Calculated properties

At the r²SCAN level, TiAuIn (P6_3/mmc) (substrate: AlN(0001)) shows a strain ε at the optimal simple lattice match with AlN(0001) of 15.4 %, an epitaxial strain on AlN(0001) at the optimal symmetry-conserving lattice match of 15.4 %, a misfit strain ε on the AlN(0001) substrate (optimal simple match with symmetry preserved) of 15.4 % and an area of the smallest interface cell matching the AlN(0001) substrate to within 2% of 59 Å².